First-principles data

the aqueous cleavage of the Si-O bond of Si(OH)3-OSi(OH)3 (a cluster model of SiO2) by acid hydrolysis with H3O⁺, 4 further explicit waters, etchant at 1 mol/L, associative path by ωB97M-V/SMD//B3LYP-D4 (remark: this method missed its lab check; the change with temperature is unreliable; probably too high, as the hydronium must stay beside the bond) => activation free energy at 80 °C (largest rise from the reactants or any earlier minimum) 93.1 kJ/mol, log10 k (Eyring, per bond, k in s⁻¹, 80 °C, 1 M etchant) -0.9, activation free energy at 160 °C (largest rise from the reactants or any earlier minimum) 110.8 kJ/mol, log10 k (Eyring, per bond, k in s⁻¹, 160 °C, 1 M etchant) -0.4